monoclinic Al$_2$Te$_5$ (C2/m, No. 12) | HSE06 | calculated band gap: 1.43 eV
Ba2MnTiS6 (R-3m) | HSE06 | calculated band gap: 0.27 eV
tetragonal AlMnCr (I4mm, No. 107) | HSE06 | calculated band gap: 0.00 eV
NaLi3CrSbO6 (C2) | HSE06 | calculated band gap: 4.75 eV
monoclinic C$_{10}$H$_{20}$Cl$_2$N$_2$O$_2$Si$_2$ (P2$_1$/c, No. 14) | HSE06 | calculated band gap: 5.93 eV
rhombohedral Cr$_7$Mo (R$\bar{3}$m, No. 166) | HSE06 | calculated band gap: 0.00 eV
hexagonal Na$_8$GeO$_6$ (P6$_3$cm, No. 185) | HSE06 | calculated band gap: 3.14 eV
monoclinic ordered Mg$_{0.5}$Hg$_{0.5}$S (Cm, No. 8) | HSE06 | calculated band gap: 2.50 eV
trigonal Nb$_6$Cr$_3$O$_{11}$ (P$\bar{3}$m1, No. 164) | HSE06 | calculated band gap: 0.00 eV
orthorhombic NiYbC$_2$ (Amm2, No. 38) | r2SCAN | calculated band gap: 0.00 eV
hexagonal Ti$_3$CoS$_6$ (P6$_3$22, No. 182) | HSE06 | calculated band gap: 0.00 eV [observed: Co0.3333TiS2 (alloy): band gap = 0 eV (a metal, no gap)]
monoclinic MnMg$_3$Se$_4$ (P2/c, No. 13) | HSE06 | calculated band gap: 2.37 eV